With transition-state theory on optB88-vdW//r²SCAN+rVV10, we obtain for MoO2Cl2 adsorbed on a full inhibitor layer of butanal (bound by butanal + H* → C4H9O*; 3.0 per nm²) on hydroxylated m-ZrO2(-111), bridging OH coverage 4.5 nm⁻² (1.33 nm² supercell, gas pressure 10 Pa) (remark: not checked against measurements; it binds more strongly between the inhibitors; rates may be too high at low temperature; with estimated vibrations) a log10 of the equilibrium fractional coverage by the intact molecule at 400 °C, ignoring reactions of -4.7.
With transition-state theory on r²SCAN+rVV10, we obtain for tetrakis(dimethylamido)hafnium adsorbed on a full inhibitor layer of ethanol (bound by EtOH + OH* → C2H5O* + H2O; 5.9 per nm²) on non-crystalline HfO2 with 6.7 surface OH groups per square nanometer (1.19 nm² supercell, gas pressure 10 Pa) (remark: not checked against measurements; one patch of a glass that a learned potential made; with estimated vibrations) a log10 of the equilibrium fractional coverage by the intact molecule at 250 °C, ignoring reactions of -8.0.
With transition-state theory on optB88-vdW//r²SCAN+rVV10, we obtain for bis(ethylcyclopentadienyl)ruthenium adsorbed on a full inhibitor layer of butanethiol (bound by BuSH → C4H9S* + ½ H2; 5.6 per nm²) on pristine TiN(100) (1.78 nm² supercell, gas pressure 10 Pa) (remark: not checked against measurements; its electronic state is in doubt; the reference layer relaxed to a lower form; with estimated vibrations) a log10 of the equilibrium fractional coverage by the intact molecule at 250 °C, ignoring reactions of -9.2.
Calculations on RuO4 adsorbed on a full inhibitor layer of octylphosphonic acid (bound by OctPO3H2 + OH* → PC8H18O3* + H2O; 4.1 per nm²) on non-crystalline SiO2 with 4.1 surface OH groups per square nanometer (1.45 nm² supercell, gas pressure 10 Pa) with transition-state theory on HSE06-D3(BJ)//r²SCAN+rVV10 (remark: not checked against measurements; one patch of a glass that a learned potential made; the slab has a lower form; with estimated vibrations) yield a log10 of the equilibrium fractional coverage by the intact molecule at 250 °C, ignoring reactions of -6.2.
With transition-state theory on HSE06-D3(BJ)//r²SCAN+rVV10, we obtain for bis(acetylacetonato)dioxomolybdenum adsorbed on a full inhibitor layer of acetic acid (bound by AcOH + NH2* → C2H3O2* + NH3; 4.3 per nm²), less one molecule per cell, on a-Si3N4 with an areal density of 4.3 per nm² for NH2 and 4.3 per nm² for NH (1.16 nm² supercell, gas pressure 10 Pa) (remark: not checked against measurements; crowded by its periodic images; one patch of a glass that a learned potential made; the slab has a lower form; with estimated vibrations) a log10 of the equilibrium fractional coverage by the intact molecule at 250 °C, ignoring reactions of -4.6.
With transition-state theory on optB88-vdW//r²SCAN+rVV10, we obtain for H2 adsorbed on a full inhibitor layer of acetylacetone (enol) (bound by Hacac → C5H7O2* + ½ H2; 2.5 per nm²) on clean Ru(0001) (1.57 nm² supercell, gas pressure 10 Pa) (remark: r2SCAN+rVV10 missed its lab check on layers' densities and losses; the adsorbed molecule has a nearly broken bond) a log10 of the equilibrium fractional coverage by the intact molecule at 250 °C, ignoring reactions of -8.2.
Calculations on H2O adsorbed on a full inhibitor layer of bis(dimethylamino)dimethylsilane (bound by SiMe2(NMe2)2 + H* → SiC4H12N* + C2H7N; 2.0 per nm²) on amorphous TiO2 with 4.1 OH per nm² (1.46 nm² cell, gas at 10 Pa) with transition-state theory on optB88-vdW//r²SCAN+rVV10 (remark: r2SCAN+rVV10 missed its lab check on layers' densities and losses; one patch of a glass that a learned potential made) yield a log10 of the equilibrium fractional coverage by the intact molecule at 250 °C, ignoring reactions of -6.6.
With transition-state theory on r²SCAN+rVV10, we obtain for pentakis(dimethylamido)tantalum adsorbed on clean W(110) (1.13 nm² supercell, gas pressure 10 Pa) (remark: the adsorbed molecule has a nearly broken bond) a log10 of the equilibrium fractional coverage by the intact molecule at 250 °C, ignoring reactions of 0.0.
Calculations on RuO4 adsorbed on a full inhibitor layer of butylamine (bound by BuNH2 → C4H10N* + ½ H2; 6.1 per nm²) on clean Cu(111) (1.48 nm² supercell, gas pressure 10 Pa) with transition-state theory on rev-vdW-DF2//r²SCAN+rVV10 (remark: not checked against measurements; it binds more strongly between the inhibitors; the adsorbed precursor is ionized, so this holds only at about one per cell; with estimated vibrations) yield a log10 of the equilibrium fractional coverage by the intact molecule at 250 °C, ignoring reactions of -5.2.
With transition-state theory on ωB97M-V//r²SCAN+rVV10, we obtain for tricarbonyl(cycloheptatriene)molybdenum adsorbed on a full inhibitor layer of bis(dimethylamino)dimethylsilane (bound by SiMe2(NMe2)2 + H* → SiC4H12N* + C2H7N; 1.8 per nm²), less one molecule per cell, on non-crystalline Al2O3 with 7.2 surface OH groups per square nanometer (1.11 nm² supercell, gas pressure 10 Pa) (remark: not checked against measurements; one patch of a glass that a learned potential made; the slab has a lower form; with estimated vibrations) a log10 of the equilibrium fractional coverage by the intact molecule at 250 °C, ignoring reactions of -4.9.
Calculations on MoCl5 adsorbed on a full inhibitor layer of aniline (bound by aniline → C6H6N* + ½ H2; 3.4 per nm²) on bare WC(0001), ending in W (0.88 nm² cell, gas at 10 Pa) with transition-state theory on r²SCAN+rVV10 (remark: not checked against measurements; each molecule is taken to wait as the bound ion; the adsorbed precursor is ionized, so this holds only at about one per cell; with estimated vibrations) yield a log10 of the equilibrium fractional coverage by the intact molecule at 400 °C, ignoring reactions of 0.0.
Calculations on HfCl4 adsorbed on a full inhibitor layer of trimethoxy(propyl)silane (bound by Si(nPr)(OMe)3 + H* → SiC5H13O2* + CH4O; 1.6 per nm²) on non-crystalline Ta2O5 with 4.7 surface OH groups per square nanometer (1.27 nm² supercell, gas pressure 10 Pa) with transition-state theory on HSE06-D3(BJ)//r²SCAN+rVV10 (remark: not checked against measurements; one patch of a glass that a learned potential made; the slab has a lower form; with estimated vibrations) yield a log10 of the equilibrium fractional coverage by the intact molecule at 250 °C, ignoring reactions of 0.0.
Calculations on SiCl4 adsorbed on H/Si(100)-(2×1) at one H per dimer atom (1.18 nm² supercell, gas pressure 10 Pa) with transition-state theory on rev-vdW-DF2//r²SCAN+rVV10 (remark: not checked against measurements) yield a log10 of the equilibrium fractional coverage by the intact molecule at 250 °C, ignoring reactions of -9.6.
Calculations on benzaldehyde adsorbed on clean Mo(110) (1.12 nm² supercell, gas pressure 10 Pa) with transition-state theory on r²SCAN+rVV10 yield a log10 of the equilibrium fractional coverage by the intact molecule at 250 °C, ignoring reactions of 0.0.
Calculations on MoO2Cl2 adsorbed on a full inhibitor layer of (dimethylamino)trimethylsilane (bound by SiMe3(NMe2) + H* → SiC3H9* + C2H7N; 2.7 per nm²), less one molecule per cell, on amorphous MoO3 with 4.1 OH per nm² (a model of molybdenum's native oxide) (1.46 nm² cell, gas at 10 Pa) with transition-state theory on optB88-vdW//r²SCAN+rVV10 (remark: not checked against measurements; one patch of a glass that a learned potential made; with estimated vibrations) yield a log10 of the equilibrium fractional coverage by the intact molecule at 400 °C, ignoring reactions of -6.4.